Calculated properties

Compound; System; Functional; Remark; ΔE for filling V_O with ½N2 (q = 0 → -1, EF = E_CBM, negative if favorable) [eV]; ΔE for filling V_O with ½N2 (q = +2 → -1, EF = E_CBM, negative if favorable) [eV]
low-density amorphous InGaZnO4 (5.24 g/cm³) with one O atom replaced by N; original O-site coordination: 1 Zn + 2 In at 2.00, 2.04 and 2.05 Å, respectively; DD-PBE0; "a learned potential made the glass; not checked against measurements, and a related check on crystals missed; one site in one model"; 0.35; -0.91